Simulation summary

kesterite ZnAg₂SiS₄
functional: AMSET without the carriers' screening of phonons (r²SCAN's bands fitted to HSE06's, with spin-orbit coupling)
ratio of POP to total scattering rate for electrons in the pristine crystal at T = 300 K: 82 %
n-type power factor anisotropy at 300 K (AMSET, best-axis peak over worst-axis value at the same doping): 1.1
AMSET power factor at 300 K and optimal electron doping along the most favourable axis: 2.8 μW/(cm K²)
AMSET n-type conductivity at 300 K for n = 10¹⁹ cm⁻³: 160 S/cm
μ_n from AMSET at 300 K and 10¹⁹ electrons/cm³: 100 cm² V⁻¹ s⁻¹

Rb2Te2 in P-62m
functional: AMSET without the carriers' screening of phonons (r²SCAN's bands fitted to HSE06's, with spin-orbit coupling)
ratio of POP to total scattering rate for electrons in the pristine crystal at T = 300 K: 93 %
n-type power factor anisotropy at 300 K (AMSET, best-axis peak over worst-axis value at the same doping): 1000
AMSET power factor at 300 K and optimal electron doping along the most favourable axis: 33.0 μW/(cm K²)
AMSET n-type conductivity at 300 K for n = 10¹⁹ cm⁻³: 42 S/cm
μ_n from AMSET at 300 K and 10¹⁹ electrons/cm³: 26 cm² V⁻¹ s⁻¹

Bi₂TeS₂ in R-3m
functional: AMSET without the carriers' screening of phonons (r²SCAN's bands fitted to HSE06's, with spin-orbit coupling)
ratio of POP to total scattering rate for electrons in the pristine crystal at T = 300 K: 98 %
n-type power factor anisotropy at 300 K (AMSET, best-axis peak over worst-axis value at the same doping): 9.4
AMSET power factor at 300 K and optimal electron doping along the most favourable axis: 5.3 μW/(cm K²)
AMSET n-type conductivity at 300 K for n = 10¹⁹ cm⁻³: 340 S/cm
μ_n from AMSET at 300 K and 10¹⁹ electrons/cm³: 212 cm² V⁻¹ s⁻¹

barium cerium selenide Ba₃CeSe₇ in Imm2
functional: AMSET without the carriers' screening of phonons (r²SCAN's bands fitted to HSE06's, with spin-orbit coupling)
ratio of POP to total scattering rate for electrons in the pristine crystal at T = 300 K: 95 %
n-type power factor anisotropy at 300 K (AMSET, best-axis peak over worst-axis value at the same doping): 5.4
AMSET power factor at 300 K and optimal electron doping along the most favourable axis: 1.7 μW/(cm K²)
AMSET n-type conductivity at 300 K for n = 10¹⁹ cm⁻³: 1 S/cm
μ_n from AMSET at 300 K and 10¹⁹ electrons/cm³: 1 cm² V⁻¹ s⁻¹

monoclinic Cu₂GeS₃
functional: AMSET without the carriers' screening of phonons (r²SCAN's bands fitted to HSE06's, with spin-orbit coupling)
ratio of POP to total scattering rate for electrons in the pristine crystal at T = 300 K: 88 %
n-type power factor anisotropy at 300 K (AMSET, best-axis peak over worst-axis value at the same doping): 1.4
AMSET power factor at 300 K and optimal electron doping along the most favourable axis: 8.7 μW/(cm K²)
AMSET n-type conductivity at 300 K for n = 10¹⁹ cm⁻³: 451 S/cm
μ_n from AMSET at 300 K and 10¹⁹ electrons/cm³: 282 cm² V⁻¹ s⁻¹

GaCuSeS in I2₁2₁2₁
functional: AMSET without the carriers' screening of phonons (r²SCAN's bands fitted to HSE06's, with spin-orbit coupling)
ratio of POP to total scattering rate for electrons in the pristine crystal at T = 300 K: 95 %
n-type power factor anisotropy at 300 K (AMSET, best-axis peak over worst-axis value at the same doping): 1.1
AMSET power factor at 300 K and optimal electron doping along the most favourable axis: 5.0 μW/(cm K²)
AMSET n-type conductivity at 300 K for n = 10¹⁹ cm⁻³: 426 S/cm
μ_n from AMSET at 300 K and 10¹⁹ electrons/cm³: 266 cm² V⁻¹ s⁻¹

zirconium selenide ZrSe₂ in P-3m1
functional: AMSET (r²SCAN's bands fitted to HSE06's, with spin-orbit coupling)
ratio of POP to total scattering rate for electrons in the pristine crystal at T = 300 K: 96 %
n-type power factor anisotropy at 300 K (AMSET, best-axis peak over worst-axis value at the same doping): 3.5
AMSET power factor at 300 K and optimal electron doping along the most favourable axis: 46.8 μW/(cm K²)
AMSET n-type conductivity at 300 K for n = 10¹⁹ cm⁻³: 117 S/cm
μ_n from AMSET at 300 K and 10¹⁹ electrons/cm³: 73 cm² V⁻¹ s⁻¹

CdGeAsP in I2₁2₁2₁
functional: AMSET without the carriers' screening of phonons (r²SCAN's bands fitted to HSE06's, with spin-orbit coupling)
ratio of POP to total scattering rate for electrons in the pristine crystal at T = 300 K: 94 %
n-type power factor anisotropy at 300 K (AMSET, best-axis peak over worst-axis value at the same doping): 1.1
AMSET power factor at 300 K and optimal electron doping along the most favourable axis: 9.3 μW/(cm K²)
AMSET n-type conductivity at 300 K for n = 10¹⁹ cm⁻³: 1567 S/cm
μ_n from AMSET at 300 K and 10¹⁹ electrons/cm³: 978 cm² V⁻¹ s⁻¹

Tl3AgTe2 in P21/c
functional: AMSET without the carriers' screening of phonons (r²SCAN's bands fitted to HSE06's, with spin-orbit coupling)
ratio of POP to total scattering rate for electrons in the pristine crystal at T = 300 K: 98 %
n-type power factor anisotropy at 300 K (AMSET, best-axis peak over worst-axis value at the same doping): 1.5
AMSET power factor at 300 K and optimal electron doping along the most favourable axis: 22.7 μW/(cm K²)
AMSET n-type conductivity at 300 K for n = 10¹⁹ cm⁻³: 324 S/cm
μ_n from AMSET at 300 K and 10¹⁹ electrons/cm³: 202 cm² V⁻¹ s⁻¹

Ba2CuScO4 in P4/mmm
functional: AMSET without the carriers' screening of phonons (r²SCAN's bands fitted to HSE06's, with spin-orbit coupling)
ratio of POP to total scattering rate for electrons in the pristine crystal at T = 300 K: 98 %
n-type power factor anisotropy at 300 K (AMSET, best-axis peak over worst-axis value at the same doping): 2.6
AMSET power factor at 300 K and optimal electron doping along the most favourable axis: 2.4 μW/(cm K²)
AMSET n-type conductivity at 300 K for n = 10¹⁹ cm⁻³: 9 S/cm
μ_n from AMSET at 300 K and 10¹⁹ electrons/cm³: 6 cm² V⁻¹ s⁻¹

KSb₃O₄Cl₂ in Amm2
functional: AMSET without the carriers' screening of phonons (r²SCAN's bands fitted to HSE06's, with spin-orbit coupling)
ratio of POP to total scattering rate for electrons in the pristine crystal at T = 300 K: 85 %
n-type power factor anisotropy at 300 K (AMSET, best-axis peak over worst-axis value at the same doping): 246.6
AMSET power factor at 300 K and optimal electron doping along the most favourable axis: 3.4 μW/(cm K²)
AMSET n-type conductivity at 300 K for n = 10¹⁹ cm⁻³: 16 S/cm
μ_n from AMSET at 300 K and 10¹⁹ electrons/cm³: 10 cm² V⁻¹ s⁻¹